First-principles data

Task: estimate the r2SCAN result for Ag4MnGe2S7 in Cc.
Answer: second-order elastic constant C11 83.5 GPa, second-order elastic constant C12 44.0 GPa, second-order elastic constant C13 50.4 GPa, second-order elastic constant C22 66.7 GPa, second-order elastic constant C23 43.4 GPa and second-order elastic constant C33 80.3 GPa